First-principles data

## rhombohedral LaBi3Fe4O12 (R3c)
r2SCAN linear response, Monte Carlo results
linear-response Néel temperature T_N: 660 K

## RbDyO2 (R-3m)
GGA-PBE results
remark: 4f moments left out
total magnetic moment per atom: 0.0 μB/atom

## LiVN2 (Cc)
r²SCAN results
average volume per atom: 9 Å^3/atom

## triclinic CsRbNb2O6 (P-1)
r²SCAN results
theoretical E_gap: 3.9 eV